An O atom (bonded to 1 In and 2 Zn; 3.37 Å from the defect) at an O vacancy (charge +2; the missing O was bonded to 3 In and 1 Ga; nearest metals In at 2.4 Å, In at 2.6 Å, Ga at 2.7 Å, In at 3.0 Å and Zn at 3.6 Å) in InGaZnO4 in a low-density amorphous state at 4.75 g/cm³ was studied in HSE06 on r2SCAN geometries (remark: such values missed their lab check; a learned potential made the glass; the structure isn't a minimum in HSE06; includes a lasting rearrangement of the glass), where its electric quadrupole coupling constant C_Q of the O-17 nucleus equals 6.42 MHz.